Computed values

orthorhombic copper zinc oxide (CuZn₄O₅) (Imm2) / DFT-PBEsol / E_f -1.24 eV atom⁻¹
orthorhombic Cu₃PAs (Pmm2) / DFT-PBEsol / E_f 0.08 eV atom⁻¹
tetragonal yttrium titanium aluminum oxide (Y₂TiAlO₆) (P4/mmm) / SevenNet-l3i5 (machine-learned potential) / E_f -3.05 eV atom⁻¹
orthorhombic CdMg₃S₂Se₂ (Cmm2) / PET-OMat-S (machine-learned potential) / E_f -1.15 eV atom⁻¹
tetragonal potassium lanthanum molybdenum oxide (KLaMoO₄) (I4mm) / DFT-PBE / E_f -2.35 eV atom⁻¹
rhombohedral cobalt gallium tin sulfide (Co₃GaSnS₂) (R-3m) / DFT-PBEsol / E_f -0.45 eV atom⁻¹
orthorhombic ordered NiP₀.₅As₀.₅ (Amm2), Amm2 ordering, 61% unlike pairs / DFT-PBEsol / E_f -0.39 eV atom⁻¹
trigonal hafnium zirconium oxide (Hf₂ZrO₆) (P-3m1) / DFT-PBEsol / E_f -3.51 eV atom⁻¹
Sc5NiN6 (P-3m1) / DFT-r2SCAN (remark: doubtful: it includes the strain energy of another functional's geometry) / E_f -1.73 eV atom⁻¹
Hg2SeTe (R-3m) / vdW-DF / E_f -0.12 eV atom⁻¹
Ti4Si3Ge (P2/m) / rSCAN (remark: doubtful: it includes the strain energy of another functional's geometry) / E_f -0.51 eV atom⁻¹
Sn2Si3GeN8 (Pm) / PET-MAD-S 1.6 (machine-learned potential) / E_f -0.48 eV atom⁻¹
MgZnSn2O6 (R3) / PBE+D3 / E_f -1.86 eV atom⁻¹
tetragonal ordered MgS₀.₅Se₀.₅ (P-4m2) / DFT-PBEsol (remark: doubtful: it includes the strain energy of another functional's geometry) / E_f -1.31 eV atom⁻¹
trigonal HfSiC₂ (P3m1) / PW91 (remark: doubtful: it includes the strain energy of another functional's geometry) / E_f -0.14 eV atom⁻¹
rhombohedral titanium bismuth scandium oxide (TiBiSc₂O₆) (R32) / DFT-PBE / E_f -2.59 eV atom⁻¹
rhombohedral In₃GaN₂As₂ (R3m) / SevenNet-l3i5 (machine-learned potential) / E_f 0.07 eV atom⁻¹
HfZr2TiO8 (P2), P2 order with 25% unlike pairs / DFT-r2SCAN / E_f -3.68 eV atom⁻¹
orthorhombic Mn₂Co₂SiGe (Pmc2₁) / DFT-PBE / E_f -0.31 eV atom⁻¹
SrGe2O5 (P-1) / DFT-PBEsol / E_f -2.18 eV atom⁻¹
orthorhombic platinum nickel germanide (Pt₄Ni₂Ge₃) (Amm2) / optB88-vdW (remark: doubtful: it includes the strain energy of another functional's geometry) / E_f -0.24 eV atom⁻¹
tetragonal LiAgClBr (P4/mmm) / revTPSS (remark: doubtful: it includes the strain energy of another functional's geometry) / E_f -1.00 eV atom⁻¹
orthorhombic ordered Si₀.₅Ge₀.₅C₇ (Imm2) / DFT-PBE / E_f 0.55 eV atom⁻¹
WHf5Cr2N8 (Cm) / MACE-MPA-0 (machine-learned potential) (remark: not the ground state; doubtful) / E_f -1.03 eV atom⁻¹